We ran mBEEF on TiFeNiGa [F-43m] (remark: not the ground state) and found that its theoretical E_g is 0.00 eV.
When ScLuSe2 [P-3m1, no. 164] is calculated with DFT-r2SCAN, the theoretical E_g is 0.00 eV.
Experiment gives Mn2B (phase not stated) a band gap of 0 eV (a metal, no gap). We ran SCAN on Mn2B [I4/mcm] and found that its theoretical E_g is 0.00 eV.
As measured, unstrained AgGaS2 (I-42d) has a band gap of 2.6 eV. We ran HISS on AgGaS2 [R-3m] (+1.5% shear strain between [11-20] and [1-100]) and found that its theoretical E_g is 2.06 eV.